| crystal | case | theory | remark | result |
|---|---|---|---|---|
| initially bare Al(111), then modified (added Cl: 10.9 per nm²) | recoil ejection of AlCl2 from the surface, kick along the outward normal to the group AlCl2 as a whole, which has 2 Al-Cl bonds to the surface and whose Al lies 1.96 Å below the highest atom, 0.83 nm² cell at 0 K, one trajectory after a recoil of 3.154 eV, the departing fragment being the kicked atoms with any ligands that hung on them, less any that have broken away | r2SCAN molecular dynamics | - | m_sph of the departing fragment at t = 22.43 fs 0.00 μ_B; m_sph of the departing fragment at t = 47.59 fs 0.00 μ_B; m_sph of the departing fragment at t = 89.82 fs 0.00 μ_B; m_sph of the departing fragment at t = 179.43 fs 0.00 μ_B; m_sph of the departing fragment at t = 315.78 fs 0.00 μ_B; m_sph of the departing fragment at t = 494.98 fs 0.00 μ_B |
| m-HfO2(-111) bearing 2.3 nm⁻² terminal and 2.3 nm⁻² bridging OH, then with F substituted for OH at 4.6 nm⁻² | recoil ejection of HfF from the surface, outward-normal kick to the whole HfF group incl. shared ligands, 5 Hf-O, 1 Hf-F and 1 F-Hf bonds to the surface, Hf 1.19 Å below the highest atom, 1.31 nm² cell, 0 K, one trajectory, 19.54 eV recoil, departing fragment = kicked atoms plus ligands that stayed on them, minus any that broke away | r2SCAN molecular dynamics | may be off, as the trajectory didn't conserve energy well | m_sph of the departing fragment at t = 147.75 fs 0.00 μ_B; m_sph of the departing fragment at t = 201.37 fs 0.00 μ_B; m_sph of the departing fragment at t = 270 fs 0.00 μ_B |